Simulation summary

r²SCAN predicts that AlB2 (P6/mmm) has a formation energy from the elements of -0.04 eV per atom. Experimentally, it has a formation enthalpy of -67 kJ/mol (hexagonal).
PBEsol predicts that Li3Sc(BO3)2 (C2, No. 5) has a formation energy from the elements of -2.61 eV per atom.
r2SCAN+rVV10 gives titanium dioxide (Pmmn, No. 59) a formation energy from the elements of -3.31 eV per atom. When TiO2 (TiO2 type) is measured, the formation enthalpy is -945 kJ/mol.
r²SCAN predicts that the lithium palladium hydride LiPdH (P2_13, No. 198) has a formation energy from the elements of -0.40 eV per atom.
r2SCAN+rVV10 gives the calcium magnesium silicide Ca3MgSi2 (P2_1/m, No. 11) a formation energy from the elements of -0.52 eV per atom.
r²SCAN gives Ti5Si3C (P6_3/mcm, No. 193) a formation energy from the elements of -0.87 eV per atom.
r²SCAN gives VGaAl2 intermetallic (P4_2/mmc, No. 131) a formation energy from the elements of -0.30 eV per atom.
r2SCAN+rVV10 gives the magnesium scandium niobium oxide Mg2ScNbO6 (R3, No. 146) a formation energy from the elements of -3.24 eV per atom.
r²SCAN gives kalsilite (KAlSiO4) (P6_3, No. 173) a formation energy from the elements of -3.02 eV per atom. In experiments on KAlSiO4 (P63), the formation enthalpy is -2131.4 kJ/mol (kalsilite, 298.15 K).
r2SCAN+D4 predicts that LiYP2S6 (P-31c, No. 163) has a formation energy from the elements of -1.06 eV per atom.
r²SCAN gives the rubidium lithium scandium chloride Rb2LiScCl6 (Fm-3m, No. 225) a formation energy from the elements of -2.36 eV per atom.
r2SCAN+rVV10 predicts that B8 magnesium telluride has a formation energy from the elements of -1.01 eV per atom. Experiment gives MgTe (wurtzite, P63mc) a formation enthalpy of -209.2 kJ/mol (298 K).
r2SCAN+D4 gives La2GeCl2 (R-3m) a formation energy from the elements of -2.00 eV per atom.
r²SCAN gives tin(II) chloride phosphate (Ama2, No. 40) a formation energy from the elements of -1.84 eV per atom.
r²SCAN predicts that the cadmium gallium antimonide CdGa3Sb4 (P-43m, No. 215) has a formation energy from the elements of -0.14 eV per atom.
r2SCAN+rVV10 gives AgNbCl6 (P312) a formation energy from the elements of -1.32 eV per atom.
r²SCAN gives the scandium molybdenum boride ScMo3B6 (Amm2, No. 38) a formation energy from the elements of -0.60 eV per atom.
PBE predicts that RuSn2 intermetallic (Fm-3m, No. 225) has a formation energy from the elements of -0.03 eV per atom.
r²SCAN gives the scandium niobium sulfide ScNb3S5 (P3m1, No. 156) a formation energy from the elements of -1.29 eV per atom.
r²SCAN gives strontium peroxide (I4/mmm, No. 139) a formation energy from the elements of -2.10 eV per atom. In experiments on SrO2 (I4/mmm), the formation enthalpy is -153.6 kcal/mol (298 K).
r2SCAN+rVV10 gives the sodium indium chloride NaIn2Cl3 (Cmmm, No. 65) a formation energy from the elements of -1.35 eV per atom.
r2SCAN+rVV10 predicts that CsLi2BrCl2 (Immm, No. 71) has a formation energy from the elements of -2.07 eV per atom.
r2SCAN+rVV10 predicts that KAuPo2 (P4/mbm, No. 127) has a formation energy from the elements of -0.43 eV per atom.
r²SCAN predicts that δ2-molybdenum mononitride has a formation energy from the elements of -0.46 eV per atom. Measurements on MoN (phase not stated) find a formation enthalpy of -0.369 eV/atom.